formula; symmetry; method; MLIP-relaxed volume [A^3/atom]; MLIP formation energy (MLIP-relaxed structures) [eV/atom]; machine-learned force field energy above the hull of competing phases at MLFF-optimised geometries [meV per atom]
UCo3Si2; P6/mmm; the learned potential PET-OMATPES, at its own relaxed structure and not DFT's; 13.48; -0.465; 69